Computed values

1. Y2MgCrO6 (P21/c): DFT-PBE volume per atom 11.2 Å³ per atom